Within LDA, Al2MgS3Se in No. 8 is found to have an energy of mixing from MgAl2Se4 and MgAl2S4 in the P-42m structure of 3.914 meV/atom.